Simulation summary

Mg2MnSnO6 (space group R3) was studied in r2SCAN, with HSE06's ε∞, where its ε(0) equals 12.
Within B3LYP, chalcopyrite CuGaS2 (space group I-42d) is found to have an ε(0) of 9. In experiments on it, the static permittivity is 7.6.
Within HSEsol, Ba2OTe (space group P4/nmm) is found to have an ε(0) of 15.
Within r2SCANh, Ag2InGaO4 (space group P-3m1) is found to have an ε(0) of 10.